First-principles data

UZnSr$_2$O$_6$ [P2$_1$/c] by DFT-r2SCAN -> electronic part of the relative permittivity (ε$_{el}$) 4.30, vibrational part of the static dielectric constant 12.6, refraction index 2.07, refractive index anisotropy (Δn) 0.018, below-gap reflectance 0.122, electronic dipole polarizability 17.3 Å³ per formula unit